{"compound": "C₈H₁₃I₂NO", "space_group": "P2₁, monoclinic", "method": "r²SCAN+rVV10", "theoretical band gap [eV]": 2.71}